DFT results

An N atom (bonded to 3 Si at 1.70 to 1.72 Å; 2.6 Å from the defect's centre; 2.1 Å into the amorphous Si3N4 from the interface) at interstitial H (charge -1; 1.1 Å into the amorphous Si3N4 from the interface) in a stack of Si₃N₄/Si(001) stack was studied in r²SCAN ΔSCF on HSE06 geometries (remark: atoms' shifts narrowly missed their lab check; one small model of the interface), where its core-level N 1s binding-energy shift (relative to the mean line inside the amorphous Si3N4 without the defect) equals -0.97 eV.

Within r²SCAN ΔSCF on r²SCAN+rVV10 geometries, an N atom (in C4H15HfN4; bonded to 2 H and N; accepting an H bond from N) of the adsorbed product of the step N-Hf(NMe2)3* + N2H4 → N-Hf(NMe2)2(NHNH2)* + HNMe2 (earlier: Hf(NMe2)4 binds at N-H and loses NMe2 as HNMe2) on β-Si3N4(0001) with 6.0 NH2 and 6.0 NH per nm² (coverage 0.67 per nm²) (remark: not checked against measurements; the product may have lower forms) is found to have a core-level N 1s binding-energy shift (relative to N bonded to 2 H and N in gaseous N2H4) of -2.18 eV, an initial-state part of the N 1s shift (relative to N bonded to 2 H and N in gaseous N2H4) of -0.25 eV and a final-state (screening) part of the N 1s shift (relative to N bonded to 2 H and N in gaseous N2H4) of -1.93 eV.

Within PBEsol ΔSCF on r²SCAN geometries, Sr on Al's site in wurtzite AlN in P63mc (charge -1, atom: N with 3 Al at 1.82 Å and 1 Sr at 2.30 Å, 2.3 Å from the defect) (remark: such values missed their lab check) is found to have a core-level N 1s binding-energy shift (relative to the perfect crystal) of -1.53 eV.

An N atom (in C9H16HfN2; bonded to 2 C and Hf) of the adsorbed product of the step O-Hf(C5H5)(NMe2)2* + H → O-Hf(C5H5)(NMe2)(NMeCH2)* + H2 (earlier: HfCp(NMe2)3 binds at O-H and loses NMe2 as HNMe2) on α-cristobalite SiO₂(101) surface with 4.9 single silanol groups per nm² (coverage 0.61 per nm²) was studied in PBEsol ΔSCF on r²SCAN+rVV10 geometries (remark: not checked against measurements; the product may have lower forms), where its core-level N 1s binding-energy shift (relative to N bonded to 2 C and Hf in gaseous HfCp(NMe2)3) equals 1.05 eV.

Within PBEsol ΔSCF on r²SCAN geometries, an N atom (bonded to 5 Ti at 2.06 to 2.15 Å; 3.1 Å from the defect's centre; in the electrode's outer plane) at F on O's site (1.9 Å into the amorphous HfO2 from the electrode's outer plane) in a stack of TiN(001)/a-HfO₂/TiN(001) MIM structure with 5.2 added oxygen atoms per nm² (remark: atoms' shifts narrowly missed their lab check; one small model of the interface; the stack has a lower, rebuilt form) is found to have a core-level N 1s binding-energy shift (relative to the same atom without the defect) of 0.12 eV, an initial-state part of the N 1s shift (relative to the same atom without the defect) of 0.12 eV and a final-state (screening) part of the N 1s shift (relative to the same atom without the defect) of 0.00 eV.

An N atom (bonded to 3 Si at 1.72 to 1.80 Å; 3.5 Å from the defect's centre; 0.4 Å into the amorphous SiO2 from the interface) at a Si dangling bond (backed by three Si) (charge 0; spin moment 1 μB; 1.4 Å into the Si from the interface) in a stack of nitrided SiO2 on Si(001) was studied in PBEsol ΔSCF on HSE06 geometries (remark: atoms' shifts narrowly missed their lab check; one small model of the interface; the mean of any spin-split line), where its core-level N 1s binding-energy shift (relative to the same atom without the defect) equals -0.03 eV.

An N atom (in C6H16NSi; bonded to 2 C and Si, and to Ga of the surface) of reacted SiH3(NiPr2) (split into C6H16NSi (on Ga and O) and H (on Zn)) on bare amorphous InGaZnO4 (coverage 0.86 per nm²) was studied in r²SCAN ΔSCF on r²SCAN+rVV10 geometries (remark: not checked against measurements; one small patch, and a learned potential made the glass; other products may be lower), where its core-level N 1s binding-energy shift (relative to N bonded to 2 C and Si in gaseous SiH3(NiPr2)) equals 2.01 eV, its initial-state part of the N 1s shift (relative to N bonded to 2 C and Si in gaseous SiH3(NiPr2)) equals 3.56 eV and its final-state (screening) part of the N 1s shift (relative to N bonded to 2 C and Si in gaseous SiH3(NiPr2)) equals -1.55 eV.

An N atom (in C6H18N3Si; bonded to 2 C and Si; N-C 1.45 Å, N-Si 1.72 Å) of reacted SiH(NMe2)3 (split into C6H18N3Si (on Si) and H (on Ni)) on bare (010) surface of NiSi (space group Pnma, b < a and b < c) (coverage 0.89 per nm²) was studied in RPBE ΔSCF on r²SCAN+rVV10 geometries (remark: not checked against measurements; the thin slab distorts; the surface is metastable, as it has a lower form; other products may be lower; the hole is probably overscreened in this small cell), where its core-level N 1s binding-energy shift (relative to N bonded to 2 C and Si in gaseous SiH(NMe2)3, after adding the adsorbate-free surface's work function) equals 0.06 eV.